Calculated properties

r²SCAN gives LiMgIn in P3m1 a crystal density of 3.92 g cm⁻³, an energy above the convex hull of competing phases of 46 meV atom⁻¹, an atomisation energy per atom of 2.12 eV per atom and a density of states at the Fermi level of 0.24 per eV per atom.

r²SCAN gives a Vac_Se[0] center in SiSe (silicon monoselenide) in Pmna, No. 53 a net magnetic moment of the vacancy supercell relative to the pristine supercell of 0.00 μ_B.

r²SCAN+rVV10 predicts that a Hg8In3K3(012) slab in Immm, No. 71 has a surface formation energy of 0.50 J/m2.

B3LYP predicts that Ba7InO48Ta16 in Cm, No. 8 has a crystal density of 6.83 g cm⁻³ and an energy above the convex hull of competing phases of 22 meV atom⁻¹.

r²SCAN gives InRh2Th in P63/mmc, No. 194 a theoretical band gap E_g of 0.00 eV.

r²SCAN gives Sc10Ga3Te3 in P-62m a theoretical band gap E_g of 0.00 eV.

r²SCAN predicts that a Ga4LiMg(0001) slab in P-3m1, No. 164 (remark: on (0001), nearest to Ga) has a ΔE‡_diss from H2(g) (r²SCAN) of 0.87 eV, a dissociation barrier of adsorbed H2 (r2SCAN) of 0.97 eV, a transition-state (TS) energy for H2 splitting at the r2SCAN level of 0.87 eV and an E_FS(H2 dissociation, adjacent fragments, r²SCAN) of -0.05 eV.

r²SCAN predicts that Ga2PdY in Cmcm, No. 63 has a volume per atom of 18.3 Å³/atom.